The $\mathrm{N_{O}}$–$\mathrm{Li_{i}}$ center in alpha-quartz silicon(IV) oxide (space group P3$_{2}$21, No. 154) (charge +1, C1 symmetry, atom: the defect's N, with 2 Si and 1 Li as neighbours) was studied in DFT-r2SCAN, where its ω$_{E}$ (stiffest axis, all other atoms clamped) equals 943 cm-1, its Einstein wavenumber along the intermediate principal axis (all other atoms fixed) equals 494 cm-1 and its Einstein wavenumber along the softest principal axis (all other atoms fixed) equals 373 cm-1.